Computed values

## Zr_Co defect 3.0 Å beneath the Co/Si-terminated (100) surface of CoSi
r²SCAN+rVV10 on rescaled rev-vdW-DF2 geometries results
remark: the same calculation in rev-vdW-DF2 missed its lab check on pure metals; the slab may have a lower magnetic state
solute segregation energy (zero at the corresponding site 4.3 Å deep, negative where this site is more stable): -1.45 eV